DFT results

Task: estimate the PET-OMat-S (machine-learned potential) result for Ba2FeSnO6 [Cmmm] (remark: doubtful; without LO-TO splitting).
Answer: highest zone-center phonon 621 cm-1

Q: What does PBEsol give for Cd5Pd5Sr2 [P-6m2, #187] (remark: without LO-TO splitting)?
A: The highest zone-center phonon is 244 cm-1.

Q: What does PBE give for ZnCdO2 [P3m1, #156] (+2.25% biaxial strain in the (0001) plane) (remark: without LO-TO splitting)?
A: The highest zone-center phonon is 490 cm-1.

Q: What does PBE give for BaLiAs [P-6m2, #187] (+2.4% biaxial strain in the (0001) plane) (remark: without LO-TO splitting)?
A: The highest zone-center phonon is 308 cm-1.